With r2SCAN+rVV10, we obtain for Ca(OH)I (space group C2/m, #12) an electric field gradient (EFG) Vzz at calcium nuclei of 4.02 ×10²¹ V/m², a Ca quadrupolar asymmetry parameter ηQ of 0.69, an absolute value of eQV_zz/h at the calcium nucleus of 3.96 MHz, a highest pure quadrupole resonance frequency of calcium of 0.806 MHz, an electric field gradient (EFG) Vzz at oxygen nuclei of 12.3 ×10²¹ V/m² and an O quadrupolar asymmetry parameter ηQ of 0.01.